| Formula | Case | Theory | Remark | s-orbital spin population in the atom's PAW sphere [electrons] | np↑ − np↓ within the atomic PAW sphere [electrons] | Local d spin magnetization in the PAW sphere [electrons] |
|---|---|---|---|---|---|---|
| low-density amorphous structure of InGaZnO4 at 4.75 grams per cubic centimetre | In atom (neighbours O at 2.04, 2.16 and 2.16 Å; nearest metal Zn at 2.96 Å; 1.96 Å from the defect) with the most spin in its sphere at an O vacancy (charge +1; the missing O was bonded to 2 In and 1 Zn; nearest metals In at 2.0 Å, In at 2.5 Å, Zn at 2.7 Å, Ga at 3.3 Å and In at 3.6 Å) | HSE06 on r2SCAN geometries | a learned potential made the glass; this form is never the stable one in HSE06 | 0.171 | 0.091 | 0.001 |